Computed values

1. Bi$_2$O$_3$(SeO$_4$) in P2$_1$: DFT (r2SCAN) theoretical band gap E$_g$ 0.9 eV
2. Fe$_4$S$_3$ in Pmma: r2SCAN+rVV10 mass density 4.49 g/cm^3, signed distance to the hull of all other phases (positive above) 40 meV atom⁻¹, E$_{coh}$ per atom 4.55 eV/atom, D(E$_F$) 0.11 per eV per atom